With HSE06, we obtain for the (110) surface of rock-salt GaN (space group Fm-3m) (13.4 Å film) a calculated electronic band gap of 1.0 eV. As measured, bulk GaN (2H, P63mc) has a band gap of 3.4 eV.